diamond cubic Si [Fd-3m], B on Si's site next to interstitial Cr, charge 0, spin 5/2, about C3v symmetry, nucleus: Si with 4 Si at 2.35 to 2.36 Å, 4.61 Å from the atom with the most spin, mean of 3 alike / HSE06 (remark: the isotropic part lacks core polarization) / principal ²⁹Si hyperfine value (smallest in size) -2.80 MHz / principal ²⁹Si hyperfine value (middle in size) -2.96 MHz / principal ²⁹Si hyperfine value (largest in size) -3.53 MHz
4H-SiC, V_C center, 4H polytype, charge +1, spin 1/2, on the quasi-cubic site of C, about Cs symmetry, nucleus: Si with 4 C at 1.88 to 1.89 Å, 5.1 Å from the atom with the most spin / HSE06 (remark: the isotropic part lacks core polarization) / principal ²⁹Si hyperfine value (smallest in size) -12.7 MHz / principal ²⁹Si hyperfine value (middle in size) -13.5 MHz / principal ²⁹Si hyperfine value (largest in size) -16.1 MHz
β-Si₃N₄, Auᵢ center, charge 0, spin 1/2, about C3h symmetry, nucleus: Si with 4 N at 1.73 to 1.74 Å, 3.96 Å from the atom with the most spin, mean of 6 alike / HSE06 (remark: the isotropic part lacks core polarization) / principal ²⁹Si hyperfine value (smallest in size) -0.01 MHz / principal ²⁹Si hyperfine value (middle in size) 0.56 MHz / principal ²⁹Si hyperfine value (largest in size) 0.94 MHz